PBEsol+U+V (U and V by linear response) run on rhombohedral lanthanum ferrite [R-3c, no. 167], element: Fe finished: maximum local magnetic moment (PBEsol+U+V) = 3.88 μ_B
PBEsol+U+V (U and V by linear response) run on LiMnO2 [Pmmn], element: Mn finished: maximum local magnetic moment (PBEsol+U+V) = 3.30 μ_B